DFT results

* TiSi (space group Cmcm): PET-MAD-S 1.6 (machine-learned potential) frequency of the highest optical mode at Γ in the computed cell 449.5 cm^-1
* Cl1 I2 (space group C2): PET-OMat-S+D3(BJ) (machine-learned potential) frequency of the highest optical mode at Γ in the computed cell 256.5 cm^-1
* YScS2 (space group Cm): MACE-MPA-0 (machine-learned potential) frequency of the highest optical mode at Γ in the computed cell 301.4 cm^-1
* La1 Mo2 N6 Y1 (space group Pm): r²SCAN frequency of the highest optical mode at Γ in the computed cell 943.8 cm^-1
* Ba1 Ca1 H1 Sb1 (space group P-6m2): SevenNet-0 (machine-learned potential) frequency of the highest optical mode at Γ in the computed cell 772.3 cm^-1
* Ba3 O9 Y4 (space group R3): r²SCAN frequency of the highest optical mode at Γ in the computed cell 655.9 cm^-1
* cubic perovskite BTO: GGA-PBEsol frequency of the highest optical mode at Γ in the computed cell 749.0 cm^-1
* In1 Mn1 Si1 (space group Pmmm): PET-OMat-S (machine-learned potential) frequency of the highest optical mode at Γ in the computed cell 287.3 cm^-1